CuBe2GaTe4 in I-42m, No. 121 / HSE06, of the electrons alone, at long wavelengths / birefringence 0.016 / refractive index 2.822
K2TiO3 (potassium metatitanate) in Cmcm, No. 63 / HSE06, of the electrons alone, at long wavelengths / birefringence 0.154 / refractive index 1.718
Cs2SnF6 (cesium hexafluorostannate(IV)) in P-3m1, No. 164 / r²SCAN, of the electrons alone, at long wavelengths / birefringence 0.021 / refractive index 1.501